Calculated properties

the reaction Co(tmeda)Cl2* + AlCl3* → Co(tmeda)Cl* + AlCl4* on Al/Co-terminated CoAl(110), tmeda: tetramethylethylenediamine by harmonic transition-state theory on optB88-vdW//rev-vdW-DF2 (remark: the same calculation in rev-vdW-DF2 missed its lab check on barriers; a bond is so stretched that an adsorbate may be little more than its pieces; the program warned about an electronic state; only an estimate, as no saddle converged; further bonds break past the saddle) → log10 of the reverse rate constant in s⁻¹ at 300 °C, per site at unit coverages 0.2